Calculations on the band of the Si-O stretch of OH bonded to Hf and Si (mixed with the torsion of OH bonded to Si; 2 modes per cell) at the reacting site after the step O-HfCl3* + H2O → O-HfCl2(OH)* + HCl (earlier: HfCl4 binds at O-H and loses Cl as HCl) on OH-terminated α-cristobalite SiO2(101) with 4.9 single Si-OH groups per nm² (1.6 nm² per periodic cell) with DFT (PBEsol) (remark: not checked against measurements; the product may have lower forms; rough, from few k-points) yield an absolute IR intensity A per cell (E ∥ surface, both directions summed) of 330 km/mol.